When ordered CsSnBr0.25Cl2.75 (Pm, #6) is calculated with DFT-PBEsol (remark: doubtful: the cell and its end members may not have kept one structure), the mixing enthalpy with respect to Pnma CsSnBr3 and Pnma CsSnCl3 is -0.666 meV per atom.